First-principles data

[r2SCAN+rVV10] single Zn atom on unsupported graphene with a six-carbon hole (one ring) functionalized with F, one per rim atom on all 6 rim atoms, at the first-order saddle point of the penetration path (remark: the spin state depends on the k-mesh): Hirshfeld atomic spin moment, Zn = 0.19 μB, total spin magnetic moment = 0.32 μB